gamma-CuTi-type TiAg
functional: r2SCAN
resistivity from phonons at 300 K (in the basal plane): 8.965 μΩ cm
resistivity from phonons at 300 K (along c): 15.60 μΩ cm
electron-phonon coupling constant λ: 0.169
electrons' mean free path at 300 K: 18.82 nm

Ir₅CuAl₄ (space group P4/mmm), keeping the Ni₅CuAl₄ lattice
functional: PBEsol
resistivity from phonons at 300 K (in the basal plane): 3.490 μΩ cm
resistivity from phonons at 300 K (along c): 11.38 μΩ cm
electron-phonon coupling constant λ: 0.159
electrons' mean free path at 300 K: 57.07 nm

Mg2ZrPt3 (space group P4/mmm), on the lattice of Mg2TaPt3
functional: r2SCAN
resistivity from phonons at 300 K (in the basal plane): 9.251 μΩ cm
resistivity from phonons at 300 K (along c): 10.35 μΩ cm
electron-phonon coupling constant λ: 0.391
electrons' mean free path at 300 K: 19.33 nm

ordered Ba₀.₇₅Ca₀.₂₅ (space group P4/mmm)
functional: PBEsol
resistivity from phonons at 300 K (in the basal plane): 81.15 μΩ cm
resistivity from phonons at 300 K (along c): 93.64 μΩ cm
electron-phonon coupling constant λ: 0.472
electrons' mean free path at 300 K: 4.094 nm

Ta₂HfW₅ (space group P4̄m2)
functional: r2SCAN
resistivity from phonons at 300 K (in the basal plane): 10.51 μΩ cm
resistivity from phonons at 300 K (along c): 11.19 μΩ cm
electron-phonon coupling constant λ: 0.414
electrons' mean free path at 300 K: 8.150 nm

BaIrRhB₂ (space group I4̄m2)
functional: r2SCAN
resistivity from phonons at 300 K (in the basal plane): 27.92 μΩ cm
resistivity from phonons at 300 K (along c): 53.33 μΩ cm
electron-phonon coupling constant λ: 0.284
electrons' mean free path at 300 K: 11.44 nm

Nb3Au2 (space group I4/mmm)
functional: PBEsol
resistivity from phonons at 300 K (in the basal plane): 22.78 μΩ cm
resistivity from phonons at 300 K (along c): 33.42 μΩ cm
electron-phonon coupling constant λ: 0.468
electrons' mean free path at 300 K: 5.671 nm

Ta₄Mo₅ (space group P3̄m1)
functional: r2SCAN
resistivity from phonons at 300 K (in the basal plane): 4.892 μΩ cm
resistivity from phonons at 300 K (along c): 6.341 μΩ cm
electron-phonon coupling constant λ: 0.226
electrons' mean free path at 300 K: 17.70 nm